DFT results

crystal & space group & case & theory & result \\
\hline
Mg$_3$Ir$_2$Ag intermetallic & P4/mmm & - & r²SCAN & mean atomic volume 15.7 Å3/atom \\
LaRuGeN & P4/nmm & - & DFT-LDA & electronic density of states near the Fermi level (within about 0.2 eV) 0.406 states/eV per atom \\
SrCuO6I & P312 & - & PBEsol+SOC & effective mass of electrons 2.13 m_e \\
rubidium copper iodide Rb$_3$CuI$_2$ & Immm & +1.5% (001) biaxial strain & r²SCAN+D3(BJ)-ATM & mean atomic volume 48.4 Å3/atom \\